First-principles data

When Ge3 Ni1 Y1 in Cmmm, #65 is calculated with HSE06, the density of electronic states g(E) within roughly 0.2 eV on either side of the Fermi level is 0.214 states/eV per atom.